- cubic BAs in F-43m, Cu-on-B substitution, net charge -2 per defect, number density 1 x 10^20/cm^3, scattering by free charge carriers excluded: HSE06 (partly with r2SCAN force constants) + T-matrix and Boltzmann transport (remark: the same calculation in r2SCAN missed its lab check on dopants that give free carriers) mean phonon-defect scattering rate from the force-constant change alone (1.5 THz) 0.22 ns⁻¹, mean phonon-defect scattering rate from the force-constant change alone (2 THz) 0.75 ns⁻¹, mean phonon-defect scattering rate from the force-constant change alone (3 THz) 5.9 ns⁻¹, mean phonon-defect scattering rate from the force-constant change alone (4 THz) 75 ns⁻¹, mean phonon-defect scattering rate from the force-constant change alone (6 THz) 64 ns⁻¹, mean phonon-defect scattering rate from the force-constant change alone (8 THz) 35 ns⁻¹
- zinc-blende SiC, P-on-C substitution, net charge +1 per defect, number density 1 x 10^20/cm^3, scattering by free charge carriers excluded: PBEsol (partly with r2SCAN force constants) + T-matrix and Boltzmann transport (remark: the same calculation in r2SCAN missed its lab check on dopants that give free carriers; the defect's scattering is probably a little low) mean phonon-defect scattering rate from the force-constant change alone (2 THz) 0.034 ns⁻¹, mean phonon-defect scattering rate from the force-constant change alone (3 THz) 0.21 ns⁻¹, mean phonon-defect scattering rate from the force-constant change alone (4 THz) 0.86 ns⁻¹, mean phonon-defect scattering rate from the force-constant change alone (6 THz) 8.2 ns⁻¹, mean phonon-defect scattering rate from the force-constant change alone (8 THz) 76 ns⁻¹, mean phonon-defect scattering rate from the force-constant change alone (12 THz) 39 ns⁻¹
- wurtzite GaN in P63mc, Mg on Ga's site, charge -1, no free-carrier scattering, 1e20 defects/cm³: HSE06 (partly with r2SCAN force constants) + T-matrix and Boltzmann transport (remark: the same calculation in r2SCAN missed its lab check on dopants that give free carriers; the defect's scattering is probably a little low) mean phonon-defect scattering rate from the force-constant change alone (1 THz) 0.018 ns⁻¹, mean phonon-defect scattering rate from the force-constant change alone (1.5 THz) 0.090 ns⁻¹, mean phonon-defect scattering rate from the force-constant change alone (2 THz) 0.29 ns⁻¹, mean phonon-defect scattering rate from the force-constant change alone (3 THz) 1.7 ns⁻¹, mean phonon-defect scattering rate from the force-constant change alone (4 THz) 11 ns⁻¹, mean phonon-defect scattering rate from the force-constant change alone (6 THz) 14 ns⁻¹
- BN in F-43m, interstitial H, charge -1, no free-carrier scattering, 1e20 defects/cm³: r2SCAN + T-matrix and Boltzmann transport (remark: this method missed its lab check on dopants that give free carriers; the defect's scattering is probably a little low) mean phonon-defect scattering rate from the force-constant change alone (3 THz) 0.17 ns⁻¹, mean phonon-defect scattering rate from the force-constant change alone (4 THz) 0.61 ns⁻¹, mean phonon-defect scattering rate from the force-constant change alone (6 THz) 4.3 ns⁻¹, mean phonon-defect scattering rate from the force-constant change alone (8 THz) 25 ns⁻¹, mean phonon-defect scattering rate from the force-constant change alone (12 THz) 210 ns⁻¹, mean phonon-defect scattering rate from the force-constant change alone (16 THz) 100 ns⁻¹
- β-Si3N4, Ta-on-Si substitution, net charge +1 per defect, number density 1 x 10^20/cm^3, scattering by free charge carriers excluded: r2SCAN + T-matrix and Boltzmann transport (remark: this method missed its lab check on dopants that give free carriers; the defect's scattering is probably a little low; this method makes the pure crystal's conductivity far too high) mean phonon-defect scattering rate from the force-constant change alone (2 THz) 0.79 ns⁻¹, mean phonon-defect scattering rate from the force-constant change alone (3 THz) 9.9 ns⁻¹, mean phonon-defect scattering rate from the force-constant change alone (4 THz) 15 ns⁻¹, mean phonon-defect scattering rate from the force-constant change alone (6 THz) 93 ns⁻¹, mean phonon-defect scattering rate from the force-constant change alone (8 THz) 96 ns⁻¹, mean phonon-defect scattering rate from the force-constant change alone (12 THz) 75 ns⁻¹
- beta-Ga2O3 in C2/m, As-on-Ga substitution, octahedral Ga position, defect charge +2, N_defect = 1 x 10^20 cm^-3, carrier scattering of phonons omitted: HSE06 (partly with r2SCAN force constants) + T-matrix and Boltzmann transport (remark: the same calculation in r2SCAN missed its lab check on dopants that give free carriers; the defect's scattering is probably a little low; the longest shear waves are probably too slow) mean phonon-defect scattering rate from the force-constant change alone (1 THz) 0.14 ns⁻¹
- GaAs, Cu-on-Ga substitution, net charge -2 per defect, number density 1 x 10^20/cm^3, scattering by free charge carriers excluded: r2SCAN + T-matrix and Boltzmann transport (remark: this method missed its lab check on dopants that give free carriers; the defect's scattering is probably a little low; the change in the bonds probably reaches beyond the atoms calculated) mean phonon-defect scattering rate from the force-constant change alone (0.5 THz) 0.0090 ns⁻¹, mean phonon-defect scattering rate from the force-constant change alone (1 THz) 0.18 ns⁻¹, mean phonon-defect scattering rate from the force-constant change alone (1.5 THz) 1.7 ns⁻¹, mean phonon-defect scattering rate from the force-constant change alone (2 THz) 10 ns⁻¹, mean phonon-defect scattering rate from the force-constant change alone (3 THz) 28 ns⁻¹, mean phonon-defect scattering rate from the force-constant change alone (4 THz) 1.7 ns⁻¹
- AlN, P-on-N substitution, 1 × 10²⁰ cm⁻³ defects in the +1 charge state, 1 unpaired electron each, excluding scattering by free carriers: r2SCAN + T-matrix and Boltzmann transport (remark: this method missed its lab check on dopants that give free carriers; the defect's scattering is probably a little low; leaves out scattering by the defect's spin or reorientation) mean phonon-defect scattering rate from the force-constant change alone (2 THz) 6.6 ns⁻¹, mean phonon-defect scattering rate from the force-constant change alone (3 THz) 51 ns⁻¹, mean phonon-defect scattering rate from the force-constant change alone (4 THz) 260 ns⁻¹, mean phonon-defect scattering rate from the force-constant change alone (6 THz) 200 ns⁻¹, mean phonon-defect scattering rate from the force-constant change alone (8 THz) 150 ns⁻¹, mean phonon-defect scattering rate from the force-constant change alone (12 THz) 140 ns⁻¹